Simulation summary

Crystal  Space group  Case  Functional  Remark  Result  expt.
cubic IrPt3  Pm-3m, #221  (111) slab, slab thickness = 13.5 Å  r2SCAN+D3(BJ)  -  work function 5.70 eV  -
rhombohedral AgGaTe2  R3m, #160  (11-20) slab, slab thickness = 8.9 Å  HSE06  -  electron affinity 4.14 eV  -
hexagonal LaNiSb  P63/mmc, #194  (11-20) slab, slab thickness = 4.4 Å  HSEsol  -  calculated smallest direct gap 0.684 eV  -
monoclinic ZrTiSe2Te2  P2/m, #10  two-dimensional structure, number of layers: 2  LDA  -  calculated band gap 0.00 eV  -
molybdenite (MoS2)  P63/mmc, #194  Er_Mo defect, on 1 of 8 sublattice sites  rVV10  -  lattice constant a 3.289 Å; lattice constant c 12.30 Å; mean distance from the doped site to its 6 nearest neighbours 2.601 Å; change in volume per atom 3.594 %  -
tetragonal Ti4Cr3N7  I4mm, #107  -  SevenNet-l3i5 (machine-learned potential)  not the ground state  formation energy -1.21 eV/atom  -
monoclinic Ga2AlP2Sb  Cm, #8  (010) slab, slab thickness = 8.0 Å  PBEsol  -  ionization energy 5.17 eV  -
hexagonal InBiO2  P63/mmc, #194  (10-10) slab, slab thickness = 5.8 Å  PET-OMat-S (machine-learned potential)  -  surface energy 0.48 J/m2  -
tetragonal BaPt2Zn2  I4/mmm, #139  Pt_i^0 defect, vs. pure elements, 25 atoms/cell  PBEsol  -  formation energy 1.22 eV  -
Hf2Pt3S7Se3  -  V_Se^0 defect (site 1 of 3) in a sheet, 30 atoms/cell  HISS+SOC  doubtful  electron affinity 4.56 eV  -
tetragonal RuPd2NiGe2  P42/nmc, #137  -  HSE06  doubtful: it includes the strain energy of another functional's geometry  formation energy -0.43 eV/atom  -
trigonal W3CrCN3  P3m1, #156  Cr_W^0 defect (site 2 of 3), vs. pure elements, 32 atoms/cell  PET-OMat-S (machine-learned potential)  -  formation energy -0.25 eV  -
hexagonal CaZnGe  P-6m2, #187  (11-20) slab, slab thickness = 4.2 Å  PBEsol  -  mean distance to the nearest neighbour 2.589 Å; distance between the film's outermost nuclei 2.139 Å; shortest distance between two atoms 2.392 Å  -
tetragonal perovskite SrHfO3  -  Co_Hf defect, on 1 of 6 sublattice sites  HSE06  -  calculated gap between filled and empty levels 2.085 eV; net spin moment of the cell 1 μB; largest spin moment on one atom 1.028 μB  -
tetragonal LiSrP  P4/nmm, #129  Te_P defect, on 1 of 16 sublattice sites  HSE06  -  calculated widest gap near the Fermi level 1.496 eV; calculated gap between filled and empty levels 0.000 eV  -
monoclinic KTlS  P21/m, #11  (100) slab, slab thickness = 11.1 Å  r²SCAN  -  surface energy 0.19 J/m2  -
orthorhombic Cs2MgCdSbAs  I212121, #24  -  r²SCAN  -  mean distance from Sb to its 4 nearest neighbours 2.956 Å  -
imiterite (Ag2HgS2)  -  (100) slab, slab thickness = 11.6 Å  HSEsol  -  calculated band gap 1.65 eV  -
Mg2Cd3STe4  R3m  (11-20) surface, 8.9 Å film  vdW-DF-cx  doubtful: it includes the strain energy of another functional's geometry  surface energy 0.40 J/m2  -
orthorhombic MnNi5  Cmmm, #65  (010) slab, slab thickness = 20.9 Å  HSE06  doubtful: it includes the strain energy of another functional's geometry  surface energy 2.20 J/m2  -
trigonal Hf3Zr2S8Te2  P-3m1, #164  -  optB88-vdW  -  density of states within about 0.4 eV of the Fermi level 0.251 states/eV per atom  -
cubic SrMoF6  Fm-3m, #225  -  PBEsol  -  lattice constant a 8.695 Å  -
tetragonal V4W3Cr  P4/mmm, #123  Vac_V^0 defect (14-fold site), 32 atoms/cell  HISS  -  density of states within about 0.4 eV of the Fermi level 0.687 states/eV per atom  -
tetragonal BaTiO3  P4mm, #99  Mg_Ti defect, Mg doping level: 12.5%  HSE06  -  calculated widest gap near the Fermi level 3.113 eV; calculated gap between filled and empty levels 0.000 eV; net spin moment of the cell 1.997 μB; largest spin moment on one atom 0.213 μB  BaTiO3 (P4mm): band gap 3.3 eV (n-type)
orthorhombic Sc2Mo2Cr7Co  Cmm2, #35  close dopant pair  LDA  -  density of states within about 0.4 eV of the Fermi level 1.055 states/eV per atom  -
monoclinic Cs2PbZn2S4  C2/m, #12  -  HSE03+SOC  -  calculated smallest direct gap 2.249 eV; hole mass (harmonic mean over directions) 1.143 m_e  -
wurtzite-stannite Cu2HgGeS4  -  In_Ge defect, on 1 of 4 sublattice sites  PET-OMAD-S (machine-learned potential)  -  substitution energy -0.12 eV  -
monoclinic Zr2Ti2C3  C2/m, #12  (010) slab, slab thickness = 4.8 Å  PBEsol  -  work function 3.29 eV  -
monoclinic Pd2Au2Ag3  C2/m, #12  (100) slab, slab thickness = 8.8 Å  HSE06  -  density of states within about 0.2 eV of the Fermi level 0.172 states/eV per atom  -
BaFe4Sb12  Im-3  -  HSE06  -  density of states within about 0.4 eV of the Fermi level 0.287 states/eV per atom; spin polarisation near the Fermi level 33.86 %; largest spin moment on one atom 2.184 μB  -
monoclinic Ge2STe  P21/m, #11  (010) slab, slab thickness = 4.0 Å  HSE06  -  surface energy 0.14 J/m2  -
orthorhombic IrGa2O6  Pnnm, #58  (010) slab, slab thickness = 10.3 Å  r2SCAN+D3(BJ)  -  work function 6.86 eV  -